Calculated properties

| Crystal | Symmetry | Case | Method | Remark | Result |
|---|---|---|---|---|---|
| amorphous In-Ga-Zn oxide (In:Ga:Zn = 3:2:1) | - | metal with a share of the trapped electrons at an O vacancy holding one H (charge -1; with two electrons trapped on metals) | HSE06 ΔSCF on r2SCAN geometries | not checked against measurements; a learned potential made the glass; most sites may ionize in a larger cell; some sites include a lasting rearrangement of the glass; most sites are probably less stable than at charge +1 | In 3d XPS BE shift variability between sites where the probed atom is In (1 SD, n = 9) 0.34 eV |
| YNi₄Si (yttrium nickel silicide) | Cmmm, No. 65 | (100)-oriented top face, current lying in the (100) plane and normal to [001], single-crystalline, specularity p = 0, a axis shorter than b | r2SCAN + a Boltzmann size-effect model | not checked against measurements; its bulk resistivity comes from a calculation that missed its lab check | film resistivity ρ at t = 5 nm, T = 295 K 22.7 uOhm cm; film resistivity ρ at t = 10 nm, T = 295 K 17.2 uOhm cm; film resistivity ρ at t = 20 nm, T = 295 K 14.3 uOhm cm |